First-principles data

a-SiO₂ terminated by OH at an areal density of 4.1 nm⁻², band of the skeletal bend at N bonded to two C and Hf (mixed with the skeletal bend at Hf bonded to two N and two O; one mode per cell) at the reacting site before the step O-H* + (O)2Hf(NEtMe)2* → (O)3Hf(NEtMe)* + HNEtMe (earlier: Hf(NEtMe)4 binds at O-H and loses NEtMe as HNEtMe, then the grafted group loses NEtMe as HNEtMe to another O-H), cell area 1.5 nm²
functional: rev-vdW-DF2
remark: such values missed their lab check in r2SCAN+rVV10; one small patch, and a learned potential made the glass
wave number (harmonic): 432 1/cm

Ir(111) (clean), band of the rock of CH3 bonded to N (mixed with the antisymmetric N-C stretch of CH3 bonded to N; the 3rd highest in wavenumber of 4 such; 5 modes per cell) at the reacting site after the step Hf(NMe2)4 → Hf(NMe2)3* + NMe2*, cell area 1.0 nm²
functional: rev-vdW-DF2
remark: such values missed their lab check in r2SCAN+rVV10; the product may have lower forms
harmonic band position averaged over modes with intensities as weights: 1107 1/cm

H-terminated Ge(111) (one H per surface Ge atom), band of the rock of CH3 bonded to Si (mixed with the antisymmetric Si-C stretch of CH3 bonded to Si; the 2nd highest in wavenumber of 3 such; 2 modes per cell) at the reacting site after the step Ge-H* + SiMe3(NMe2) → Ge-SiMe3* + HNMe2, cell area 1.2 nm²
functional: r²SCAN+rVV10
remark: the product may have lower forms
harmonic band position averaged over modes with intensities as weights: 751 1/cm

hydroxylated monoclinic HfO2(-111), with 2.3 terminal OH and 2.3 bridging OH per nm², band of the C-H stretch of CH3 bonded to C (the higher in wavenumber of 2 such; one mode per cell) at the reacting site after the step O-H* + AlEt3 → O-AlEt2* + C2H6, 1.3 nm² cell
functional: PBEsol
remark: such values missed their lab check in r2SCAN+rVV10; the product may have lower forms
wave number (harmonic): 2965 1/cm

H:Si₀.₅Ge₀.₅(100)-2×1 with both atoms of every dimer singly H-terminated, band of the N-C stretch of CH2 bonded to C and N (mixed with the N-C stretch of CH3 bonded to N; the higher in wavenumber of 2 such; 3 modes per cell) at the reacting site after the step Si-H* + Hf(NEtMe)4 → Si-Hf(NEtMe)3* + HNEtMe, cell area 1.2 nm²
functional: PBEsol
remark: one random arrangement of the alloy; the product may have lower forms
harmonic band position averaged over modes with intensities as weights: 1166 1/cm

CuAu-I ordered InGaAs₂, complex of substitutional Sn on the In site and substitutional C on the As site (Sn_In–C_As), In and Ga in alternate (001) planes (the real alloy is mostly random), charge 0, Cs symmetry, local vibrational mode: the 3rd highest of 3, mainly a stretch of In-C
functional: PBEsol at r²SCAN's lattice
harmonic frequency calculated in the 64-atom host supercell with one k-point: 475 1/cm

magnesium oxide, complex of substitutional F on the O site and substitutional B on the Mg site (F_O–B_Mg), charge +2, Cs symmetry, local vibrational mode: the 2nd highest of 4
functional: HSE06 at r²SCAN's lattice
remark: its lab check passed, but had no case like this
wave number within the harmonic approximation: 1180 1/cm

cubic yttria, complex of substitutional Hf on the Y site and substitutional Al on the Y site (Hf_Y–Al_Y), charge +1, C1 symmetry, further mode above the host's phonon bands: the only one, largest on an O with 1 Hf and 2 Y as neighbours
functional: r2SCAN
remark: the structure may be metastable in r2SCAN
wave number within the harmonic approximation: 699 1/cm

Si(100)-(2×1) with coadsorbed NH₂ and H (one pair per dimer, all NH₂ along one edge of the dimer row), band of the Si-N stretch of NH2 bonded to Si (2 modes per cell) at the reacting site before the step N-H* + Hf(NEtMe)4 → N-Hf(NEtMe)3* + HNEtMe, cell area 1.2 nm²
functional: r²SCAN+rVV10
harmonic band position averaged over modes with intensities as weights: 811 1/cm
ν̃_harm with H replaced by ²H: 768 1/cm

hydroxylated α-Al₂O₃(0001) with a bridging OH density of 15.3 nm⁻², band of the O-H stretch of hydrogen-bonded OH bonded to two Al (the lower in wavenumber of 2 such; one mode per cell) at the reacting site after the step O-H* + MoOCl4 → O-MoOCl3* + HCl, cell area 1.4 nm²
functional: PBEsol
remark: such values missed their lab check in r2SCAN+rVV10; the product may have lower forms
wave number (harmonic): 3379 1/cm

ZnTe (F-43m), interstitial H, charge -1, C2v symmetry, local vibrational mode: the 2nd highest of 4
functional: RPBE at r²SCAN's lattice
harmonic frequency calculated in the 64-atom host supercell with one k-point: 1003 1/cm

zinc oxide, complex of substitutional Cu on the Zn site and substitutional Al on the Zn site (Cu_Zn–Al_Zn), charge 0, C1 symmetry, local vibrational mode: the 3rd highest of 7
functional: PBEsol at r²SCAN's lattice
remark: its lab check passed, but had no case like this; the structure may be metastable in r2SCAN
wave number within the harmonic approximation: 648 1/cm

rhombohedral LAO (R3̄c, No. 167), complex of the H interstitial and substitutional Sr on the La site (Hᵢ–Sr_La), charge 0, C1 symmetry, local vibrational mode: the highest of 3, mainly a stretch of O-H
functional: PBEsol at r²SCAN's lattice
remark: rough, as the stretch pulls hard on its neighbours
wave number within the harmonic approximation: 2968 1/cm

Ru(0001) (clean), band of the wag of H bonded to Ru and Si (the higher in wavenumber of 2 such; one mode per cell) at the reacting site before the step SiH3* → SiH2* + H* (earlier: SiH4 dissociates at its bond to H), cell area 1.0 nm²
functional: PBEsol
remark: such values missed their lab check in r2SCAN+rVV10; other bonds also changed, which the equation doesn't show
wave number (harmonic): 352 1/cm

a-Si₃N₄ surface (4.3 NH₂ nm⁻², 4.3 NH nm⁻²), band of the C-H stretch of CH3 bonded to N (the 2nd highest in wavenumber of 3 such; one mode per cell) at the reacting site after the step N-H* + Hf(NMe2)4 → N-Hf(NMe2)3* + HNMe2, cell area 1.2 nm²
functional: rev-vdW-DF2
remark: such values missed their lab check in r2SCAN+rVV10; one small patch, and a learned potential made the glass; the product may have lower forms
wave number (harmonic): 2917 1/cm

antiferrodistortive STO, complex of the H interstitial and substitutional Al on the Ti site (Hᵢ–Al_Ti), charge 0, C1 but nearly Cs symmetry, local vibrational mode: the 2nd highest of 3, a bend or wag of H across its bond to O
functional: PBEsol at r²SCAN's lattice
remark: the perfect host has unstable modes in r2SCAN
wave number within the harmonic approximation: 997 1/cm